DFT results

* WV₃O₈ (Pmm2): r²SCAN ΔE_f -2.43 eV atom⁻¹